DFT results

gallium(II) sulfide [R3m], carriers: electrons; a thermal average over PBEsol's bands (fitted to HSE06's); electron conductivity mass m*c from the HSE06 band structure 0.446 m_0
AlSi2C2N [P63mc], (20-21) surface; r²SCAN (remark: may be polar); surface energy per unit area 2.90 J m⁻²
Nb8InSb [P4/mmm]; r²SCAN; mass per unit volume 8.68 g cm⁻³; energy above the lowest-energy combination of other phases 103 meV atom⁻¹; crystal binding energy relative to isolated atoms 5.72 eV per atom; DOS at the Fermi level 1.02 per eV per atom
Tl2CdSiS4 [I-42m]; G0W0@r²SCAN (with r²SCAN's spin-orbit coupling added); calculated minimum direct band gap (G0W0+SOC) 1.88 eV; calculated difference between the direct and fundamental band gaps (G0W0+SOC) 0.03 eV
Ag2MgGeS4 [I-42m], temperature: 900, bands: hse06, carriers: holes, doping: 19; phonons at Γ and the response to a field (r²SCAN); static relative permittivity supplied to AMSET 8.2; effective polar phonon frequency in energy units 39 meV
Zr5Ti2N6H2 [R-3m]; r²SCAN; bulk modulus 240 GPa
Nb4NiGe [P4/mcc]; a learned potential, on a structure that the potential relaxed and DFT didn't; volume after relaxation with a machine-learning interatomic potential instead of DFT 16.16 A^3/atom; formation energy from a machine-learning potential on its own relaxed structure without DFT relaxation -0.286 eV per atom; MLP-predicted formation energy with respect to competing phases for a structure relaxed by the MLP only, without DFT 45 meV atom⁻¹
Pt5Si3 [Amm2], (131) facet; PBEsol; surface energy per unit area 1.57 J m⁻²